Formula & Space group & Case & Theory & Remark & Substitution energy [eV] \\
\hline
tetragonal Ru2NiCu & P4/mmm & Mn_Cu defect, 1 in every 9 substituted & PBEsol & doubtful & -0.67 \\
Hf4SiN2 & Cmcm & Ge substituting for Si, 1 in 4 & r²SCAN & - & 0.18 \\
tetragonal ZrV2B2 & I4/mmm & Nb_V defect, 1 in every 10 substituted & HSE06 & - & 0.76 \\
tetragonal FePd9Ag2 & P4/mmm & Au_Ag defect, 1 in every 4 substituted & r2SCAN+rVV10 & doubtful: it includes the strain energy of another functional's geometry & -0.21 \\